{"compound": "orthorhombic Cs2Fe4PSb3", "space_group": "Amm2", "method": "PET-OMat-S (machine-learned potential)", "cell volume per atom [Å3/atom]": 25.0}
{"compound": "orthorhombic CdS2Se3Zn4", "space_group": "Imm2", "system": "F substitutional on S (next to 4 Zn), 1 out of 6", "method": "HSE06 hybrid DFT", "calculated widest band gap in the vicinity of the Fermi level [eV]": 0.969, "calculated HOMO-LUMO gap [eV]": 0.372, "net magnetic moment of the simulation cell (spin only) [Bohr magnetons]": 1, "maximum local spin moment [Bohr magnetons]": 0.103}
{"compound": "rhombohedral In5Sn", "space_group": "R32", "method": "HSEsol", "calculated energy band gap [eV]": 0.00}
{"compound": "hexagonal CrMoN4Ta2", "space_group": "P-6m2", "method": "PBEsol+DMFT", "largest long-lived d-shell local moment in the paramagnetic state [Bohr magnetons]": 0.756, "maximum short-time (τ = 0) d-shell moment [Bohr magnetons]": 2.058, "m*/m_band": 1.454}